{"formula": "hexagonal ZrAgGa", "sg": "P-62m, #189", "xc": "DFT-PBEsol", "enthalpy of formation [eV/atom]": -0.3}
{"formula": "hexagonal PuZn2", "sg": "P6/mmm, #191", "xc": "rev-vdW-DF2", "remark": "doubtful: it includes the strain energy of another functional's geometry", "enthalpy of formation [eV/atom]": -0.3}
{"formula": "trigonal In5AlP5Sb", "sg": "P3m1, #156", "xc": "vdW-DF-C09", "remark": "doubtful: it includes the strain energy of another functional's geometry", "enthalpy of formation [eV/atom]": -0.2}
{"formula": "triclinic C4Cl4S3", "sg": "P-1, #2", "xc": "rVV10", "enthalpy of formation [eV/atom]": -0.1}